Calculated properties

a single Al adatom on Au(111) under 1.5% of biaxial tension / r2SCAN+rVV10 (remark: the adatom is metastable, as it's lower once it enters or rearranges the surface) / d(ad–Au), shortest, most stable site 2.43 Å / vertical distance above the outermost atom of the clean surface, at the minimum-energy site 1.47 Å / Bader partial charge at the energetically preferred site 1.49 e / size of the adatom's Hirshfeld spin moment at its lowest-energy binding site 0.00 μB